DFT results

The vacancy (V_Ge) in Ge (at the measured lattice, charge -1, spin 1/2, about Cs symmetry, nucleus: Ge with 4 Ge at 2.45 to 2.47 Å, 4.21 Å from the atom with the most spin) was studied in DD-PBE0 on HSE06 geometries (remark: probably depends on the cell's size; sensitive to the k-mesh; rough, as it's sensitive to the k-mesh; the isotropic part lacks core polarization), where its a_iso(⁷³Ge) equals -7.01 MHz and its ⁷³Ge dipolar hyperfine constant T (A∥ = a_iso + 2T) equals -1.79 MHz.
A silicon–germanium divacancy (V_Si–V_Ge) in zinc-blende Si0.5Ge0.5 (an ordered alloy, charge -1, spin 1/2, about C1 symmetry, nucleus: Ge with 3 Si at 2.41 to 2.49 Å, 3.61 Å from the atom with the most spin) was studied in DD-PBE0 on HSE06 geometries (remark: the ground state is unsure; sensitive to the k-mesh; rough, as it's sensitive to the k-mesh; the isotropic part lacks core polarization), where its a_iso(⁷³Ge) equals -155 MHz and its ⁷³Ge dipolar hyperfine constant T (A∥ = a_iso + 2T) equals -7.11 MHz.